| Compound | Symmetry | System | Functional | Remark | Result |
|---|---|---|---|---|---|
| o-hafnium oxide | No. 29 | vanadium on the Hf site | r²SCAN with HSE06 band edges | less sure for a partly filled d or f shell; the host's gap may be too narrow; this method missed its lab check | trap level E_t − E_v (+/0) 2.10 eV; trap depth E_c − E_t (+/0) 3.98 eV; trap level E_t − E_v (0/-) 2.66 eV; trap depth E_c − E_t (0/-) 3.42 eV; trap level E_t − E_v (-/2-) 4.46 eV; trap depth E_c − E_t (-/2-) 1.62 eV |
| 4H-silicon carbide | - | Pt on the Si site (Pt_Si), Si_h site, net magnetic moment 3 μB when the charge is -1 and 2 μB when it is -2 | HSE06 hybrid DFT | - | trap level E_t − E_v (-/2-) 2.66 eV; trap depth E_c − E_t (-/2-) 0.48 eV |